Computed values

CoPdP (#129) / derived from the RPA on a second structure type (on r2SCAN's orbitals) / unsigned energy difference vs. the MgAgAs-type half-Heusler structure (RPA): 255 meV/atom